DFT results

- BaLa2Au3Ge3 in P-6m2, no spin: DFT-PBE heat of formation -0.82 eV atom⁻¹
- PbCu2SiS4 in P3121: DFT (r2SCAN) atomic volume 19.9 Å3/atom
- CuAlO2 with 50% CuGaO2, doped with 10^20.14 cm⁻³ Mg, grown at 900 °C with anion share 0.5 and copper share 1 and 10^−2 bar of hydrogen, annealed at 600 °C: our DFT code (r²SCAN) (remark: hydrogen from H2 or its compound with the anion, whichever gives it the lower chemical potential) log₁₀(p/cm⁻³) 19.22, log10 of the compensating charge concentration in cm⁻³ 13.08
- Tc3Al3Ge2Si in C2: DFT (r2SCAN) theoretical density 7.30 g/cm3, cohesive energy Ec 5.17 eV atom⁻¹
- silicon (dopant: boron, concentration: 10^18.5 atoms/cm³, growth temperature: 1200 °C): VASP (PBEsol with hybrid band edges) log₁₀(p/cm⁻³) 18.50, acceptor transition level relative to the VBM 0.0274 eV, dopant chemical potential relative to saturation -0.595 eV
- TbScCl6 in P42nm, (110) face: the study of adsorption in HSE06 (starting from r²SCAN+rVV10's structures) adsorption energy E_ads of CO calculated with the HSE06 hybrid functional -0.49 eV
- CaTaN2 in R-3m: DFT-PBE theoretical density 8.50 g/cm3, ΔE vs. competing phases 9 meV atom⁻¹, cohesive energy Ec 6.37 eV atom⁻¹, total density of states (TDOS) at EF 0.32 per eV per atom
- InGaS3 in Cmc21: HSE06+D3 atomic volume 21.5 Å3/atom